Within r²SCAN+rVV10, one Kr atom in amorphous ZrSiO4 network (static, min.-energy site, 1 cell, d(center–nearest atom) = 2.76 Å in pristine glass, min. contact d(Kr···O) = 3.09 Å) (remark: a learned potential made the glass; bonds of the glass change) is found to have a largest harmonic wavenumber of the guest species with the host immobilized of 90 cm⁻¹, a harmonic wavenumber ν̃ of the 2nd highest guest mode in a rigid glass matrix of 80 cm⁻¹ and a 3rd largest harmonic wavenumber of the guest species with the host immobilized of 50 cm⁻¹. Within DD-PBE0 on HSE06 geometries, beryllium at the silicon position (Be_Si) in 3C-SiC (3C polytype, charge -1, spin 1/2, about C3v symmetry, nucleus: Si with 4 C at 1.88 to 1.89 Å, 3.47 Å from the atom with the most spin, mean of 3 alike) (remark: the isotropic part lacks core polarization) is found to have an isotropic ²⁹Si hyperfine parameter A_iso of 3.03 MHz and a ²⁹Si anisotropic hyperfine parameter b (with A∥ = a + 2b) of -0.30 MHz.